Calculated properties

low-density a-InGaZnO4 (ρ = 4.75 g/cm³), In atom (neighbours O at 2.05, 2.15 and 2.18 Å; nearest metal Zn at 2.98 Å; 2.11 Å from the defect) with the most spin in its sphere at an O vacancy holding one H (charge 0; as H on metal; the missing O was bonded to 2 In and 1 Zn; nearest metals In at 2.1 Å, Zn at 2.5 Å, In at 2.5 Å, Zn at 2.6 Å and Zn at 3.7 Å) by HSE06 on r2SCAN geometries (remark: a learned potential made the glass; this form is never the stable one in HSE06) => spin-up minus spin-down s-electron count in the atomic PAW sphere 0.266 electrons, p-orbital spin population in the atom's PAW sphere 0.095 electrons, d-orbital spin population in the atom's PAW sphere -0.001 electrons